Ca2Pt4Al3Si in P-4m2
functional: r2SCAN meta-GGA
DOS within ~0.4 eV of EF: 0.452 states/eV per atom

BaAu3Ge in C2/m, Al substituting for Ge, 1 in 6
functional: HSE06 hybrid DFT
DOS within ~0.4 eV of EF: 0.324 states/eV per atom

Hf2V3Co in R-3m, N_i[0] defect, 24-atom simulation cell
functional: BEEF-vdW
DOS within ~0.4 eV of EF: 1.048 states/eV per atom

Ti3Mo2Si3 in Amm2, Sn_Si defect (site 4 of 4), doped with 16.7% tin
functional: r2SCAN meta-GGA
DOS within ~0.4 eV of EF: 0.669 states/eV per atom

Ca2Rh3PtSn4 in P-4m2
functional: GGA-PBEsol
DOS within ~0.4 eV of EF: 0.549 states/eV per atom

Ru3Rh5 in Pmm2
functional: BEEF-vdW
DOS within ~0.4 eV of EF: 1.277 states/eV per atom

Mg3Y3PdGa2 in P31m
functional: HSE06 hybrid DFT
DOS within ~0.4 eV of EF: 0.572 states/eV per atom

Ta2Si in I4/mcm, Mg_Ta defect, 1 in every 16 substituted
functional: HSE06 hybrid DFT
DOS within ~0.4 eV of EF: 0.419 states/eV per atom

rock-salt HfN
functional: r2SCAN meta-GGA
DOS within ~0.4 eV of EF: 0.284 states/eV per atom

MgNi4P2 in P42/mnm, Cd substituting for Mg, 1 in 4
functional: r2SCAN meta-GGA
DOS within ~0.4 eV of EF: 0.518 states/eV per atom

Al4Ti3C6 in R-3m, O_C defect (next to 3 Al and 3 Ti), doped with 16.7% oxygen
functional: r2SCAN meta-GGA
remark: doubtful: the average over energy may be far from the value at the Fermi level itself, and can even change the other way
DOS within ~0.4 eV of EF: 0.270 states/eV per atom

Ti3IrCo2 in P-3m1
functional: r2SCAN meta-GGA
DOS within ~0.4 eV of EF: 0.579 states/eV per atom
spin polarization near the Fermi level: 58.48 %
maximum local spin moment: 1.592 Bohr magnetons

La2Pt4Al3Sn in P-4m2
functional: HSE06 hybrid DFT
DOS within ~0.4 eV of EF: 0.468 states/eV per atom

Mo4Co3 in Cmmm, neutral Co-on-Mo antisite (14-fold site), 28-atom cell
functional: GGA-PBEsol
DOS within ~0.4 eV of EF: 1.171 states/eV per atom
spin polarization near the Fermi level: -0.44 %
net μ_spin per cell: 0.490 Bohr magnetons
maximum local spin moment: 0.227 Bohr magnetons

Cr2AlB2 in Cmmm
functional: TPSS
DOS within ~0.4 eV of EF: 0.576 states/eV per atom

PtGaAl4 in Fddd
functional: DFT-LDA
remark: doubtful
DOS within ~0.4 eV of EF: 0.254 states/eV per atom